At the DFT (r2SCAN) level, HfNb2In (space group P4/mmm) (remark: elastically unstable) shows a ρ of 10.2 g/cm3.

At the DFT (r2SCAN) level, Ba4Pd3NbO12 (space group R-3m) shows a ρ of 6.78 g/cm3.

At the DFT (r2SCAN) level, Ti6MoAl5 (space group Cmmm) shows a ρ of 4.49 g/cm3.

According to DFT (r2SCAN), Y3Pt (space group Pnma) (remark: elastically unstable) has a ρ of 6.84 g/cm3.